Computed values

a collision-limit estimate on ωB97M-V//PBE0-D3(BJ) predicts that the gas-phase reaction GaBr3 → GaBr2 + Br (remark: not checked against measurements) has a log10 of an upper bound on the high-pressure rate constant in s⁻¹ (200 °C) of -18.9, a log10 of an upper bound on the high-pressure rate constant in s⁻¹ (300 °C) of -12.6 and a log10 of an upper bound on the high-pressure rate constant in s⁻¹ (400 °C) of -8.1.
PBE0-D3(BJ)//ωB97X-D3(BJ) predicts that electron-impact cracking of SiH2FCl gas to SiH2F⁺ + Cl + 2e⁻ (remark: not checked against measurements) has a thermochemical threshold energy at 0 K of 12.98 eV.
transition-state theory on ωB97M-V//r²SCAN+rVV10 gives bis(ethylcyclopentadienyl)ruthenium adsorbed on a full inhibitor layer of 1,3-dimethylimidazol-2-ylidene (bound by IMe + H* → C5H9N2*; 0.7 per nm²) on SiOCH model surface of methylated a-SiO2 (2.8 Si-CH3/nm², 1.4 OH/nm²) (1.45 nm² cell, gas at 10 Pa) (remark: not checked against measurements; one patch of a glass that a learned potential made; the slab may have a lower form; with estimated vibrations) a log10 of the equilibrium fractional coverage by the intact molecule, ignoring reactions (250 °C) of -5.8.
B2GP-PLYP-D3(BJ)//ωB97X-D3(BJ) gives gaseous TiCp(OH)2 (name: (cyclopentadienyl)dihydroxotitanium) (remark: not checked against measurements) a vertical ionization energy of 6.69 eV and an adiabatic ionization energy of 6.58 eV.